DFT results

[r²SCAN+rVV10] La6Ir3Te [P21/m]: incompressibility = 58 GPa
[DFT-r2SCAN] MnIr3 [P63/mmc]: incompressibility = 281 GPa
[r²SCAN+rVV10] Ba3B6O11F2 [P21]: incompressibility = 96 GPa
[DFT-r2SCAN] Sc3SiS2 [Immm]: incompressibility = 94 GPa